First-principles data

ωB97M-V/C-PCM//B3LYP-D4 run on hydrolysis of Si(OH)2F–OSi(OH)3 (a cluster mimicking SiO2) at the Si–O bond promoted by H3PO4(aq), associative attack at 1 molar etchant, with 3 more water molecules included explicitly (remark: this method missed its lab check; in ωB97M-V/SMD it lies below a neighboring minimum, so is no barrier from that side) finished: Gibbs energy of the second transition state relative to the separated reactants (2 H transfers, 25 °C) = 47.6 kJ/mol, Gibbs energy of the third transition state relative to the separated reactants (Si-O breaks, 25 °C) = 46.8 kJ/mol
LC-ωPBE-D3(BJ)/SMD//B3LYP-D4 run on wet-etch step in which HF and H3O⁺ in water jointly break the Si-N bond of the SiCN cluster model Si(CH3)2(NH2)-NHSiH3, with 3 extra water molecules treated explicitly, 1 mol L⁻¹ preassembled etchant, via an associative pathway (remark: this method missed its lab check; in ωB97M-V/SMD it lies below a neighboring minimum, so is no barrier from that side) finished: Gibbs energy of the second transition state relative to the separated reactants (H transfer, 25 °C) = -47.0 kJ/mol
r2SCAN-D4/SMD//B3LYP-D4 run on the aqueous cleavage of the Si-O bond of Si(OH)-O at a corner of the cage Si4O6, whose other corners bear H (a cluster model of SiO2) by water, 3 further explicit waters, in pure water, associative path (remark: this method missed its lab check; in ωB97M-V/SMD it lies below a neighboring minimum, so is no barrier from that side) finished: Gibbs energy of the second transition state relative to the separated reactants (H transfer, 25 °C) = 28.2 kJ/mol
PBE0-D3(BJ)/SMD//B3LYP-D4 run on aqueous cleavage of the P-O bond of [PH(O)2-OPH(O)2]²⁻ by water, neat H₂O, associative path, 3 added explicit H₂O (remark: this method missed its lab check; in ωB97M-V/SMD it lies below a neighboring minimum, so is no barrier from that side; continuum solvation is poor at so high a charge) finished: Gibbs energy of the second transition state relative to the separated reactants (P-O breaks, 25 °C) = 95.9 kJ/mol
ωB97M-V/C-PCM//B3LYP-D4 run on Si-Si scission by H2O(l) (Si model cluster: SiH(OH)2-SiH3), neat H₂O, direct path not via an adduct, 3 added explicit H₂O (remark: this method missed its lab check; in ωB97M-V/SMD it lies below a neighboring minimum, so is no barrier from that side) finished: Gibbs energy of the second transition state relative to the separated reactants (2 H transfers, 25 °C) = 71.0 kJ/mol
ωB97M-V/SMD//B3LYP-D4 run on aqueous cleavage of the Si-O bond of Si(OH)-O at a corner of the cage Si4O6, whose other corners bear H (a cluster model of SiO2) by HF, associative attack at 1 molar etchant, with 3 more water molecules included explicitly (remark: this method missed its lab check; in ωB97M-V/SMD it lies below a neighboring minimum, so is no barrier from that side) finished: Gibbs energy of the second transition state relative to the separated reactants (Si-O breaks and H transfer, 25 °C) = 22.9 kJ/mol
DLPNO-CCSD(T)/CBS//B3LYP-D4 plus ωB97M-V/SMD solvation run on reaction of F⁻ with the Si(SiH3)3–Br cluster model of halogen-etched Si that breaks the Si–Br bond in water, associative attack at 1 molar etchant, with 3 more water molecules included explicitly (remark: this method missed its lab check; no saddle was found, so a constrained structure stands in for it) finished: Gibbs energy of the second transition state relative to the separated reactants (Si-Br breaks, 25 °C) = 10.6 kJ/mol
LC-ωPBE-D3(BJ)/SMD//B3LYP-D4 run on reaction of the F⁻ anion with Si(NH2)3–NHCH3 (model compound for SiCN) that cleaves the Si–N linkage in water, associative attack at 1 molar etchant, with 3 more water molecules included explicitly (remark: this method missed its lab check; in ωB97M-V/SMD it lies below a neighboring minimum, so is no barrier from that side) finished: Gibbs energy of the second transition state relative to the separated reactants (H transfer, 25 °C) = 55.9 kJ/mol
LC-ωPBE-D3(BJ)/SMD//B3LYP-D4 run on Si–N bond rupture upon H3PO4 attack on the silicon nitride model compound SiF3-NH2 in aqueous media, associative attack at 1 molar etchant, with 3 more water molecules included explicitly (remark: this method missed its lab check; in ωB97M-V/SMD it lies below a neighboring minimum, so is no barrier from that side) finished: Gibbs energy of the second transition state relative to the separated reactants (H transfer, 25 °C) = 10.9 kJ/mol
PBE0-D3(BJ)/SMD//B3LYP-D4 run on hydrolysis of Si(OH)3–OSiF3 (a cluster mimicking SiO2) at the Si–O bond promoted by H3PO4(aq), associative attack at 1 molar etchant, with 3 more water molecules included explicitly (remark: this method missed its lab check; in ωB97M-V/SMD it lies below a neighboring minimum, so is no barrier from that side) finished: Gibbs energy of the second transition state relative to the separated reactants (H transfer, 25 °C) = 51.3 kJ/mol
r2SCAN-D4/SMD//B3LYP-D4 run on aqueous cleavage of the Ge-N bond of Ge(OH)3-NHGeH3 (a cluster model of germanium oxynitride) by acid hydrolysis with H3O⁺, associative attack at 1 molar etchant, with 3 more water molecules included explicitly (remark: this method missed its lab check; in ωB97M-V/SMD it lies below a neighboring minimum, so is no barrier from that side) finished: Gibbs energy of the second transition state relative to the separated reactants (H transfer, 25 °C) = -15.6 kJ/mol
PBE0-D3(BJ)/SMD//B3LYP-D4 run on Ge-O bond-breaking step for Ge (cluster model GeH2(GeH3)-OH) reacting with HF in water, associative attack at 1 molar etchant, with 3 more water molecules included explicitly (remark: this method missed its lab check; no saddle was found, so a constrained structure stands in for it) finished: Gibbs energy of the second transition state relative to the separated reactants (Ge-O breaks, 25 °C) = 19.8 kJ/mol
r2SCAN-D4/SMD//B3LYP-D4 run on aqueous cleavage of the Ge-Ge bond of Ge(GeH3)(OH)2-GeH3 (a cluster model of germanium) by water (helped by F⁻), 3 extra explicit H2O, [etchant] = 1 M, direct route, no adduct (remark: this method missed its lab check; in ωB97M-V/SMD it lies below a neighboring minimum, so is no barrier from that side) finished: Gibbs energy of the second transition state relative to the separated reactants (H transfer, 25 °C) = 100.3 kJ/mol
LC-ωPBE-D3(BJ)/SMD//B3LYP-D4 run on reaction of the F⁻ anion with B(OH)2–NHSiH3 (model compound for SiBN) that cleaves the B–N linkage in water, associative attack at 1 molar etchant, with 3 more water molecules included explicitly (remark: this method missed its lab check; in ωB97M-V/SMD it lies below a neighboring minimum, so is no barrier from that side) finished: Gibbs energy of the second transition state relative to the separated reactants (H transfer, 25 °C) = 66.5 kJ/mol
ωB97M-V/C-PCM//B3LYP-D4 run on H3O⁺-mediated Si–O bond hydrolysis in Si(OH)2F–OSiH3 (SiO2 cluster model) in aqueous solution, associative attack at 1 molar etchant, with 4 more water molecules included explicitly (remark: this method missed its lab check; in ωB97M-V/SMD it lies below a neighboring minimum, so is no barrier from that side; probably too high, as the hydronium must stay beside the bond) finished: Gibbs energy of the second transition state relative to the separated reactants (H transfer, 25 °C) = 69.3 kJ/mol
ωB97M-V/SMD//B3LYP-D4 run on H3O⁺-mediated Ga–As bond hydrolysis in Ga(OH)2(H2O)–AsH2 (GaAs cluster model) in aqueous solution, 1 further explicit water, etchant at 1 mol/L, hydrolysis (remark: this method missed its lab check; the vibrations don't confirm a saddle; includes the metal's uptake of water; the metal may hold too few waters; with so few waters the separated reactants lie too high, so the etchant seems too reactive) finished: Gibbs energy of the second transition state relative to the separated reactants (Ga-As breaks, 25 °C) = 4.0 kJ/mol
LC-ωPBE-D3(BJ)/SMD//B3LYP-D4 run on breaking of the Si-N bond by HF2⁻(aq) in SiN_x modeled as the cluster Si(NH2)3-NHSi(NH2)3, associative attack at 1 molar etchant, with 3 more water molecules included explicitly (remark: this method missed its lab check; in ωB97M-V/SMD it lies below a neighboring minimum, so is no barrier from that side) finished: Gibbs energy of the second transition state relative to the separated reactants (H transfer, 25 °C) = 17.9 kJ/mol
ωB97M-V/SMD//B3LYP-D4 run on aqueous cleavage of the Si-O bond of Si(OH)2-O in the ring Si(OH)2O(Si(OH)2O) (a cluster model of strained SiO2) by acid hydrolysis with H3O⁺, associative attack at 1 molar etchant, with 3 more water molecules included explicitly (remark: this method missed its lab check; the vibrations don't confirm a saddle; probably too high, as the hydronium must stay beside the bond) finished: Gibbs energy of the second transition state relative to the separated reactants (Si-O breaks and 2 H transfers, 25 °C) = 44.8 kJ/mol
PBE0-D3(BJ)/SMD//B3LYP-D4 run on H3PO4-promoted hydrolytic cleavage of the Si(OH)2-NH bond (Si–N) in cyclic Si(OH)2NH(SiH2NH)2 (a cluster model for silicon nitride) in water, associative attack at 1 molar etchant, with 3 more water molecules included explicitly (remark: this method missed its lab check; in ωB97M-V/SMD it lies below a neighboring minimum, so is no barrier from that side) finished: Gibbs energy of the second transition state relative to the separated reactants (H transfer, 25 °C) = 13.4 kJ/mol
ωB97M-V/C-PCM//B3LYP-D4 run on aqueous cleavage of the Sn-O bond of Sn(OH)3-OIn(OH)2(H2O) (a cluster model of an oxide of In, Ga, Zn or Sn, such as IGZO or ITO) by H2O2 (keeping its O-O bond), plus 3 explicit H2O, etchant conc. 1 M, route beginning with attachment of the incoming group to the metal (remark: this method missed its lab check; in ωB97M-V/SMD it lies below a neighboring minimum, so is no barrier from that side; includes the metal's uptake of water; the metal may hold too few waters; forms with a further bridge, which can be much lower, were left out) finished: Gibbs energy of the second transition state relative to the separated reactants (H transfer, 25 °C) = -99.8 kJ/mol
ωB97M-V/C-PCM//B3LYP-D4 run on cleavage of the Si–Ge bond by aqueous OH⁻ in the SiH2(GeH3)-GeH3 cluster model of SiGe, associative attack at 1 molar etchant, with 3 more water molecules included explicitly (remark: this method missed its lab check; no saddle was found, so a constrained structure stands in for it; in ωB97M-V/SMD it lies below a neighboring minimum, so is no barrier from that side) finished: Gibbs energy of the second transition state relative to the separated reactants (Si-Ge breaks, 25 °C) = 20.3 kJ/mol
ωB97M-V/C-PCM//B3LYP-D4 run on the aqueous cleavage of the Ga-P bond of GaCl2(H2O)-PH2 (a cluster model of GaP) by water, 3 further explicit waters, in pure water, hydrolysis (remark: this method missed its lab check; in ωB97M-V/SMD it lies below a neighboring minimum, so is no barrier from that side; includes the metal's uptake of water; the metal may hold too few waters) finished: Gibbs energy of the second transition state relative to the separated reactants (Ga-P breaks, 25 °C) = 3.0 kJ/mol
ωB97M-V/C-PCM//B3LYP-D4 run on H3O⁺-mediated Al–As bond hydrolysis in AlCl2(H2O)–AsH2 (AlAs cluster model) in aqueous solution, hydrolysis reaction, 3 additional explicit waters, etchant concentration 1 mol/L (remark: this method missed its lab check; in ωB97M-V/SMD it lies below a neighboring minimum, so is no barrier from that side; includes the metal's uptake of water; the metal may hold too few waters) finished: Gibbs energy of the second transition state relative to the separated reactants (Al-As breaks, 25 °C) = -65.3 kJ/mol
r2SCAN-D4/SMD//B3LYP-D4 run on HF attack on a Si(OSiH3)2(OH)-OSiH3 cluster representing SiO2 with Si–O bond rupture in aqueous medium, associative attack at 1 molar etchant, with 3 more water molecules included explicitly (remark: this method missed its lab check; in ωB97M-V/SMD it lies below a neighboring minimum, so is no barrier from that side) finished: Gibbs energy of the second transition state relative to the separated reactants (H transfer, 25 °C) = 38.2 kJ/mol, Gibbs energy of the third transition state relative to the separated reactants (Si-O breaks, 25 °C) = 44.4 kJ/mol